DFT results

With ωB97M(2)//PBE0-D3(BJ), we obtain for the gas-phase reaction RuOF2 → RuOF + F (remark: not checked against measurements; a ground state's spin is unsure) a molar reaction enthalpy at 298 K of 410.5 kJ/mol.

Calculations on atomic Cl on Cl-precovered Ru(0001) (7.9 Cl/nm²) (supercell area of 1.02 nm²) with rev-vdW-DF2 yield a Bader charge on the adsorbate (net) of -0.40 e, a ΔΦ_ads of 0.34 eV and a highest harmonic wavenumber of the adsorbate of 244 1/cm.

With DD-r2SCAN, we obtain for a complex of a boron vacancy defect and carbon on the boron site in BN (boron nitride) in F-43m, #216 (lowest-energy structure taken separately for each charge) (remark: not checked against measurements) an ε(1−/2−) − Ev of 3.36 eV, a pressure derivative of the (-1/-2) level position above the valence-band maximum of 6 meV/GPa and a pressure coefficient of the (-1/-2) transition level relative to the conduction band, as depth below the CBM of -2 meV/GPa.

Calculations on gaseous As(CF3) (name: (trifluoromethyl)arsenic) with ωB97M-V without VV10//ωB97X-D3(BJ) (remark: not checked against measurements) yield an orientationally averaged static electronic polarizability of 6.81 Å3.

Calculations on the transition state in the aqueous cleavage of the Ga-O bond of Ga(OH)2(H2O)-OGa(OH)2(H2O) (a cluster model of Ga2O3) by water (3 further explicit waters, in pure water, hydrolysis; at this point: Ga-O breaks) with ωB97M-V/SMD//B3LYP-D4 yield a Wiberg bond index (WBI) for the Ga-O bond to the departing group of 0.16, an IAO net charge q(Ga) of the central atom of 1.34 e and an intrinsic atomic orbital (IAO) charge of the departing oxygen of -0.87 e.

With r²SCAN, we obtain for interstitial O in amorphous In-Ga-Zn oxide (In:Ga:Zn = 1:4:1) (at a site where it rests at charge 0 as a peroxide ion, with O bonded to In at 2.19 Å, In at 2.19 Å, and O bonded to Ga at 1.87 Å, In at 2.27 Å, Fermi level at the conduction band minimum, against ½O2) (remark: a learned potential made the glass; not checked against measurements, and a related check on crystals missed; a single hole may be bound too weakly; one site in one model; includes a lasting rearrangement of the glass; a lower form of another sort isn't counted) a defect formation energy E^f[X^q] for q = -1 of -0.64 eV.

With HSE06-D3(BJ)//r2SCAN+rVV10, we obtain for the reaction N-H* + Ru(cymene)(chd) → N-Ru(cymene)(chd·H)* (Ru(cymene)(chd) = (1,3-cyclohexadiene)(p-cymene)ruthenium) at a full inhibitor layer of acetylacetone (enol) (bound by Hacac + NH2* → C5H7O2* + NH3; 3.4 per nm²) on a-Si3N4 with an areal density of 4.3 per nm² for NH2 and 4.3 per nm² for NH (surface cell area 1.16 nm²) (remark: not checked against measurements; from a constrained structure, not a true saddle; its edge-sharing tetrahedra may be unusually reactive; one patch of a glass that a learned potential made; the slab has a lower form) a ΔETS (vs. separated reactants) of 5.32 eV, a transition-state energy relative to the adsorbed state of 6.15 eV and an increase in TS energy caused by the inhibitor, relative to the uninhibited surface, each at its best site of 4.68 eV.

With r²SCAN, we obtain for a complex of nitrogen on the oxygen site and nitrogen on the oxygen site in rutile tin(IV) oxide (lowest-energy structure taken separately for each charge) (remark: the supercell may bias an open shell's anisotropy; not checked against measurements) a P_min (q = 0), lowest principal value of the elastic dipole tensor Pij (P > 0 for expansion) of 5.1 eV, a P2 (q = 0), elastic dipole tensor eigenvalue with P1 ≤ P2 ≤ P3 (positive for expansion) of 8.0 eV and a highest principal component of the elastic dipole tensor, P_max (charge state 0, positive for expansion of the host) of 9.9 eV.

With GGA-PBEsol, we obtain for the band of the wag of NH2 bonded to Si (mixed with the Si-N stretch of NH2 bonded to Si; 2 modes per cell) at the reacting site after the step N-H* + HfCl4 → N-HfCl3* + HCl on α-cristobalite SiO2(101) with 4.9 NH2 per nm² (1.6 nm² cell) (remark: not checked against measurements; one of several forms of this termination; the product may have lower forms; less sure, as it couples to atoms that were held) an out-of-plane IR intensity per cell of 12 km/mol.

With r2SCAN+rVV10, we obtain for a vacuum-separated ZrO2 (011) slab containing 8 cation layers and constructed from the monoclinic structure (space group P21/c) (surface loading of 2 H2O for every 38 Å² of each face) (remark: not checked against measurements; sensitive to the arrangement of H; the k-mesh can miss a band edge) an electron affinity from the bulk CBM, averaged over both surfaces of 2.58 eV.

Calculations on the band of the antisymmetric C-H stretch of CH2 bonded to C and S (mixed with the antisymmetric C-H stretch of CH3 bonded to C; one mode per cell) at the reacting site after the step OH* + EtSH → SEt* + H2O on hydroxyl-terminated monoclinic HfO2(-111) with 2.3 terminal and 2.3 bridged OH per nm² (1.3 nm² surface cell) with rev-vdW-DF2 (remark: not checked against measurements; the product may have lower forms) yield an out-of-plane IR intensity per cell of 2.3 km/mol.

With transition-state theory with Eckart tunneling on ωB97M-V//ωB97X-D3(BJ), we obtain for the gas-phase abstraction IrCl3 + SiH3 → IrCl2 + SiH3Cl (remark: not checked against measurements; in ωB97M-V at 300 °C it's limited by collisions, so only an upper bound; overstated, as the saddle lies below the reactants; strong spin-orbit coupling is left out) a base-10 logarithm of the high-pressure-limit probability of reaction per collision at 100 °C of 0.0, a base-10 logarithm of the high-pressure-limit probability of reaction per collision at 200 °C of 0.0, a base-10 logarithm of the high-pressure-limit probability of reaction per collision at 300 °C of 0.0 and a base-10 logarithm of the high-pressure-limit probability of reaction per collision at 400 °C of 0.0.